With r²SCAN, we obtain for Ti33Ge2Si13 (space group F222) a net magnetization of 0.01 μ_B/atom.
Calculations on BaAg3ZnTa3O12 (space group R-3) with r²SCAN yield a net magnetization of 0.10 μ_B/atom.
Calculations on Pb2Sc8N7 (space group P6_3/mmc) with r²SCAN+rVV10 yield a net magnetization of 0.00 μ_B/atom.
Calculations on Ca4Al6O12(O2) (space group Fmm2) with HSE yield a net magnetization of 0.00 μ_B/atom.
With r²SCAN, we obtain for Pd15Te4 (space group P2_13) a net magnetization of 0.00 μ_B/atom.
Calculations on BaHfTe3 (space group Pnma) with r²SCAN+rVV10 yield a net magnetization of 0.00 μ_B/atom.
Calculations on ordered CdTe0.75Se0.25 (space group Pmm2) with r²SCANh yield a net magnetization of 0.00 μ_B/atom.
With r²SCAN, we obtain for LiMgRuIrSi2 (space group P222_1) a net magnetization of 0.00 μ_B/atom.
With rev-vdW-DF2, we obtain for TlSbO3 (space group R-3) a net magnetization of 0.00 μ_B/atom.
With HSE, we obtain for Ba5O(O2)4 (space group C2/m) a net magnetization of 0.00 μ_B/atom.
With HSE, we obtain for ordered In1.5Al0.5S3 (space group I4_1/amd) a net magnetization of 0.00 μ_B/atom.
Calculations on Gd2ScGaO6 (space group P2_1/c) with HSE yield a net magnetization of 0.00 μ_B/atom.
With r²SCAN, we obtain for Pt2Au2Cd (space group R-3m) a net magnetization of 0.00 μ_B/atom.
With r²SCAN, we obtain for Sc4TaC3SBr (space group R3m) a net magnetization of 0.00 μ_B/atom.
With r²SCAN+U, we obtain for BiMg6ScO9 (space group P2_1/m) a net magnetization of 0.00 μ_B/atom.
With r²SCAN, we obtain for Pt3AuSb8 (space group R-3) a net magnetization of 0.00 μ_B/atom.
With r²SCAN, we obtain for Hf6N5 (space group C2/m) a net magnetization of 0.00 μ_B/atom.
With r²SCANh, we obtain for CaMn2O4 (space group Fddd) a net magnetization of 0.00 μ_B/atom.
With r²SCAN+rVV10, we obtain for Sr3SnSe3S (space group R3m) a net magnetization of 0.00 μ_B/atom.
Calculations on SnSiO3 (space group P2/c) with GGA-PBEsol yield a net magnetization of 0.00 μ_B/atom.
Calculations on PtBr2F2 (space group Cmmm) with rev-vdW-DF2 yield a net magnetization of 0.00 μ_B/atom.
Calculations on IrSn2 (space group Fm-3m) with r²SCAN yield a net magnetization of 0.00 μ_B/atom.
Calculations on Pb2ZnSeF4 (space group Pmn2_1) with r²SCAN yield a net magnetization of 0.00 μ_B/atom.
Calculations on Ti2ZnPb (space group Cmmm) with r²SCAN yield a net magnetization of 0.00 μ_B/atom.